- rearranged form of amorphous SiO2 with OH, after replacing 4.1 OH per nm² by Cl, reaction OH(surface) + HCl(g) → Cl(surface) + H2O(g), 1.45 nm² cell: HSE06//r2SCAN+rVV10 (remark: not checked against measurements; a rebuilt layer, which a real surface needn't reach; one patch of a glass that a learned potential made) mean reaction energy (from zero up to this coverage) 0.23 eV, mean reaction energy (from 2.8 per nm² up to this coverage) 0.29 eV
- hydroxylated monoclinic HfO₂(1̄11) surface (2.3 terminal OH/nm², 2.3 bridging OH/nm²), C atom (in C4H10O3P; bonded to 2 H, C and P) of reacted BuPO3H2 (split into C4H10O3P (on Hf) and H (on O)), adsorbate coverage of 0.76 per nm²: HSE06 ΔSCF on r2SCAN+rVV10 geometries (remark: its lab check passed, but had no case like this; other products may be lower) core-level C 1s binding energy (from the vacuum level of the adsorbate-free surface, calibrated to one measured line) 290.33 eV